First-principles data

Q: What does WC give for a Ba-on-Cs substitution (Ba_{Cs}) in monoclinic Cs2TaBr2I4 [#12] (sublattice concentration 1/8) (remark: doubtful: it includes the strain energy of another functional's geometry)?
A: The substitution energy is -0.60 eV.

Task: estimate the DFT-LDA result for GaBa<sub>5</sub> [P4/mmm] (remark: doubtful: it includes the strain energy of another functional's geometry).
Answer: formation energy 0.04 eV/atom

Q: What does rVV10 give for a sheet of HfTeHI [R3m] (1 layer)?
A: The electron effective mass is 1.08 m_e.

Task: estimate the HISS result for a (110)-oriented surface of ordered Mg<sub>0.5</sub>Cd<sub>0.5</sub>S<sub>0.5</sub>Se<sub>0.5</sub> [P4/mmm] (13.6 Å film) (remark: doubtful: this k-mesh is coarse for a metal).
Answer: electron affinity 4.40 eV